Within LAK on r²SCAN geometries, an H atom (neighbours In at 1.83 Å (which has 4 O), In at 2.16 Å (4 O), In at 2.21 Å (5 O); nearest O at 2.55 and 2.81 Å) at an O vacancy holding one H (charge +1; as H on metal; the missing O was bonded to 3 In; nearest metals In at 1.9 Å, In at 2.1 Å, In at 2.1 Å, Zn at 3.2 Å and Zn at 3.4 Å) in low-density amorphous InGaZnO4 (4.75 g/cm³) (remark: such values missed their lab check, which had only other elements; a learned potential made the glass) is found to have a nuclear quadrupole coupling constant C_Q of ²H of 0.048 MHz and an EFG tensor asymmetry of 0.67.

Within r2SCAN meta-GGA, an O atom (bonded to 3 In and 1 Zn; 3.54 Å from the defect) at interstitial H (charge -1; as a hydroxyl; nearest metals In at 2.6 Å, In at 2.6 Å, Zn at 2.7 Å, In at 2.7 Å and In at 2.9 Å) in amorphous In-Zn oxide (In:Zn = 1:1) (remark: such values missed their lab check; a learned potential made the glass; it may ionize in a larger cell; metals trap two of the electrons, and in HSE06 such forms are almost never as stable as charge +1) is found to have an electric quadrupole coupling constant C_Q of the O-17 nucleus of 4.14 MHz and an EFG tensor asymmetry of 0.69.

The As-P pair (AsSi–PSi) in alpha-quartz silicon dioxide [P3_221] (charge +1, spin 1/2, about C1 symmetry) was studied in r²SCAN on HSE06 geometries (remark: this charge is never the stable one), where its net spin magnetization summed over all As sites equals 0.38 electrons, its net spin magnetization summed over all O sites equals 0.60 electrons, its net spin magnetization summed over all P sites equals 0.01 electrons and its net spin magnetization summed over all Si sites equals 0.01 electrons.

Within r2SCAN meta-GGA, the N-Sn pair (NO–SnHf) in monoclinic hafnium dioxide [P2_1/c] (charge +4, at a 3-fold site of O, C1 symmetry, local vibrational mode: the 2nd highest of 2, an asymmetric O-N-O stretch) is found to have a mode kinetic energy fraction on the defect N of 0.57, a fractional contribution to the kinetic energy of the mode from one oxygen atom located 1.38 Å from the defect nitrogen of 0.26 and a fractional contribution to the kinetic energy of the mode from one oxygen atom located 1.35 Å from the defect nitrogen of 0.12.

Within r2SCAN meta-GGA, a Zn atom (bonded to 6 O; 2.50 Å from the defect) at interstitial H (charge -1; as a hydroxyl; nearest metals Zn at 2.5 Å, Zn at 2.5 Å, Zn at 2.6 Å, In at 2.7 Å and In at 2.7 Å) in amorphous oxide with a metal composition of In:Ga:Zn = 2:1:3 (remark: not checked against measurements; a learned potential made the glass; metals trap two of the electrons, and in HSE06 such forms are almost never as stable as charge +1; includes a lasting rearrangement of the glass; without the cell's charged background, about 0.2 eV higher per unit of positive charge; with the core hole its sign may differ) is found to have an initial-state Zn 1s core-level binding energy shift relative to the Zn average in the defect-free film of -0.84 eV and a Zn 1s BE shift (initial state only, same atom, defective minus pristine) of -0.37 eV.

Within r²SCAN+rVV10, wurtzite AlN with Zn on 25% of the cation sites and Si on 25% of the cation sites (stress-free, one quasi-random Al24Zn12Si12N48 cell) is found to have a mean Z*⊥(N), perpendicular to c of -2.55 e and an average Born effective charge of N along the c axis of -2.67 e.

Ru migration by the vacancy mechanism in Ni [Fm-3m] (path: the lowest for long-range travel, on Ni's site, paired with a vacancy of Ni) was studied in RPBE (remark: a rival form or path lies close; this method missed its lab check), where its activation volume for migration (positive when the barrier increases with pressure) equals 1.3 Å^3, its rate of change of the diffusion barrier with equibiaxial tensile strain in the (111) plane, lowest value over orientations equals -43 meV/%, its strain derivative of the migration barrier for biaxial strain in the (111) plane (tensile positive), maximum over orientations equals 3 meV/%, its minimum strain derivative of the migration barrier over orientations, uniaxial stress along [100] (tensile strain positive) equals -80 meV/% and its (∂Em/∂ε)_max over orientations, uniaxial stress along [100], tension positive equals 34 meV/%.

Within detailed balance with unit sticking on rev-vdW-DF2, C2H2(ads) on Ru(10-15) (remark: this method missed its lab check on binding energies) is found to have a log10(kd/s⁻¹) for desorption at 200 °C of -18.7, a log10(kd/s⁻¹) for desorption at 300 °C of -12.5 and a log10(kd/s⁻¹) for desorption at 400 °C of -8.2.

the gas-phase reaction Hf(NEtMe)(OMe)3 → HfH(OMe)3 + MeN=CHMe was studied in CCSD(T)//PBE0-D3(BJ) (remark: not checked against measurements), where its enthalpy change of the reaction at 298 K equals 170.5 kJ/mol.

H_i defect in amorphous In-Ga-Zn oxide, cation ratio In:Ga:Zn = 2:1:1 (171-atom sample no. 8) was studied in r²SCAN + transition-state theory (remark: a learned potential made the glass; the activation energy is too high, to judge by measurements), where its activation energy for defect diffusion (charge +1, 100–400 °C) equals 1.48 eV and its log10 of the diffusion prefactor in cm²/s (charge +1, 100 to 400 °C) equals -1.6.

Si-O scission by HOAc (aqueous, SiO2 modeled as the cluster Si(OSiH3)3-OH) (3 further explicit waters, etchant at 1 mol/L, associative path) was studied in r²SCAN-D4/SMD//B3LYP-D4 (remark: this method missed its lab check), where its ΔG of the reactant complex vs. separated reactants (25 °C) equals 11.6 kJ/mol, its first transition-state free energy with respect to infinitely separated reactants (silicon–oxygen bond formation and hydrogen transfer, 25 °C) equals 53.3 kJ/mol, its Gibbs free energy change for forming the intermediate adduct from the separated reactants at 25 °C equals 54.5 kJ/mol, its Gibbs energy of the Si–O cleavage transition state (TS2) at 25 °C measured from the reactants at infinite separation equals 66.5 kJ/mol and its Gibbs free energy change from the separated reactants to the product complex at 25 °C equals 44.7 kJ/mol.

Within r2SCAN meta-GGA, indium on a zinc site at an I2-type (0001) stacking fault in zinc(II) oxide [P6_3mc] (charge +1) (remark: not checked against measurements) is found to have a dopant segregation energy at the site closest to the fault plane, taken from the side of the polar fault with the lower dopant energy, negative values meaning segregation is favored of 0.117 eV and a dopant segregation energy at the most favorable site near the fault, taken from the side of the polar fault with the lower dopant energy, negative values meaning segregation is favored of 0.001 eV.

An Al-site vacancy (VAl) in α-aluminium oxide (charge +3, spin 2, about C1 symmetry, nucleus: O with 3 Al at 1.84 to 1.94 Å, 2.73 Å from the atom with the most spin) was studied in PBEsol on HSE06 geometries (remark: a lower, rearranged state exists; the state is in doubt; the ground state is unsure), where its isotropic ¹⁷O HFCC equals -6.66 MHz, its electron–nuclear dipolar coupling constant T for ¹⁷O (A∥ = A_iso + 2T) equals -21.4 MHz, its e²qQ/h for ¹⁷O equals -7.27 MHz and its site spin magnetisation (Voronoi-cell integration) equals 0.548 electrons.

The reaction Sc(PMe3)* + 3 F* → Sc vacancy + ScF3(PMe3)(g) at a top Sc atom (originally bonded to 5 F) on ScF3(100) at its fivefold site (1.62 nm² cell) was studied in HSE06-D3(BJ)//r²SCAN+rVV10 (remark: not checked against measurements; the vacancy's form may be peculiar to r2SCAN+rVV10), where its desorption energy (E_des) of the etch product equals 6.22 eV.

Within CCSD(T)//ωB97X-D3(BJ), the appearance of F⁺ from gaseous SbFBr under electron impact (co-products: SbBr + 2 e⁻) (remark: not checked against measurements) is found to have a thermochemical reaction threshold ΔE(0 K) of 21.63 eV.

Within HSE06 hybrid DFT, Fe at an interstitial site (Fe_i) in β-silicon nitride (net spin 3 μB at charge -1 and 2 μB at charge -2, in a metastable form at charge -2) (remark: such barriers missed their lab check, and real ones can be far lower) is found to have a classical electron capture barrier at charge -1 from the configuration coordinate diagram of 0.00 eV and a Marcus barrier height for electron trapping at the defect with charge -1 of 0.01 eV.

Within PBEsol + Boltzmann transport with a constant relaxation time, NiScSn [Pnma] (r2SCAN structure, axes b < a < c) (remark: the same calculation in r2SCAN missed its lab check on Hall coefficients for a constant mean free path; so anisotropic that a polycrystal's value can lie far from the mean) is found to have an ordinary low-field Hall coefficient RH for B ∥ a at 295 K (negative for electrons) of 7.21 ×10⁻¹⁰ m³/C, a low-field ordinary Hall constant at 295 K for a field applied along the b direction (positive if hole-like) of 0.814 ×10⁻¹⁰ m³/C, a low-field ordinary RH (295 K, H ∥ c) of 2.43 ×10⁻¹⁰ m³/C and a direction-averaged ordinary low-field Hall coefficient RH at 295 K (negative for electrons) of 3.49 ×10⁻¹⁰ m³/C.

Within LAK on r²SCAN geometries, an O atom (bonded to 1 In, 1 Ga and 2 Zn; 2.44 Å from the defect) at interstitial H (charge -1; as H on metal; nearest metals Ga at 1.7 Å, Ga at 1.8 Å, In at 2.7 Å, Zn at 3.0 Å and Ga at 3.3 Å) in amorphous In-Ga-Zn oxide (In:Ga:Zn = 2:1:2) (remark: such values missed their lab check; a learned potential made the glass; usually not the lowest form at this charge) is found to have an electric quadrupole coupling constant C_Q of the O-17 nucleus of -2.30 MHz.

Within a mean-field microkinetic model on RPBE//rev-vdW-DF2 (worse than guessing on published processes), Rh(211) surface under thermal ALD of Rh with [RhCl(CO)2]2 and O2 supplied in turn (doses: 10 Pa for 2 s then 100 Pa for 10 s, with 5 s purges) (remark: this model missed its lab check; every site acts as a step edge in the model; the model has no sink for the precursor's carbon, so any that stays limits growth; saturation is unsure, as dense layers rebuild the surface; no growth of Rh, with solid RhO2 favoured; that may be false, as this functional puts deposition too far uphill; a gap in growth may be false, as a full layer can jam in the model) is found to have a net GPC (Rh, 200 °C) of 0.00 atoms/nm².

Within transition-state theory on optB88-vdW//r²SCAN+rVV10, the reaction GeCl4 → GeCl3* + Cl* (opening one of the surface's Si-Si bonds) on Si(100)-(2×1), with one H on each dimer atom (1.18 nm² cell, gas at 10 Pa) (remark: r2SCAN+rVV10 missed its lab check on sticking probabilities; from a constrained structure, not a true saddle; with estimated vibrations) is found to have a log10 k_fwd (k_fwd in s⁻¹, adsorbed reactant) at 250 °C of -1.6.

wurtzite ZnO with S on 2.08% of the anion sites (stress-free, Zn48O47S cell, single domain) was studied in DFT (PBEsol) (remark: not checked against measurements), where its elastic stiffness coefficient c11 (Voigt notation) equals 200 GPa, its elastic stiffness coefficient c12 (Voigt notation) equals 122 GPa, its elastic stiffness coefficient c13 (Voigt notation) equals 107 GPa, its elastic stiffness coefficient c33 (Voigt notation) equals 214 GPa and its elastic stiffness coefficient c44 (Voigt notation) equals 36 GPa.

Within PBE0-D3(BJ)//ωB97X-D3(BJ), an intermediate of the gas-phase silylation Ru(EtCp)2 + SiH4 → Ru(EtCp)(SiH3) + EtCpH (singlet, whose only reacting bonds are the old Ru-C and the new Ru-Si; EtCpH: 1-ethylcyclopentadiene) (remark: not checked against measurements) is found to have a ΔH(298 K) relative to separated reactants of 98.4 kJ/mol.

Within RPBE, B diffusion along the Σ3 (111)[1-10] symmetric tilt grain boundary in bcc Mo (remark: the same calculation in r2SCAN missed its lab check) is found to have an energy of B in the substitutional position above its ground-state configuration there of 0.68 eV and an energy penalty for interstitial occupancy by B relative to its most stable state there of 0.00 eV.

F⁻-induced rupture of the Si–Si bond in the model silicon cluster Si(SiH3)F2-SiH3 in water with NH4⁺ present (3 further explicit waters, etchant at 1 mol/L, its parts already together, associative path) was studied in r²SCAN-D4/SMD//B3LYP-D4 (remark: this method missed its lab check), where its Gibbs energy of activation at 25 °C taken as the largest increase from the reactants or any preceding minimum equals 63.1 kJ/mol and its log10 of the Eyring rate constant per bond (s⁻¹) at 25 °C and 1 M preassociated etchant equals 1.7.